1. MnScAsO in P4/nmm, No. 129, +1% biaxial strain in the (001) plane, other dimensions held: HSE06 net magnetic moment μ 1.18 Bohr magnetons per atom
2. CoFCl in P21/m, No. 11: rVV10 (remark: without LO-TO splitting) highest-frequency Γ mode without LO–TO splitting 351 cm-1
3. CdCaO2 in P3121, No. 152: HSE06 average volume per atom 16.2 Å³/atom
4. LiClF4 in I-4, No. 82: PBEsol highest Γ-point phonon frequency of the simulation cell 595.2 cm-1